DFT results

compound  system  functional  remark  net GPC (Pt, 400 °C) [atoms/nm²]  net GPC (Si, 400 °C) [atoms/nm²]
thermal ALD recipe for PtSi (pulse order: Pt(PF<sub>3</sub>)<sub>4</sub>, SiCl<sub>4</sub>, H<sub>2</sub>) on PtSi(011) with Si surface termination (b < a < c cell)  doses: 10 Pa for 2 s then 100 Pa for 10 s then 100 Pa for 10 s, with 5 s purges  a mean-field microkinetic model on optB88-vdW//rev-vdW-DF2 (worse than guessing on published processes)  this model missed its lab check; growth from the precursor alone may be false; saturation is unsure, as dense layers rebuild the surface; unlimited, CVD-like growth from an endless supply of gas, off the film's composition  45  0.033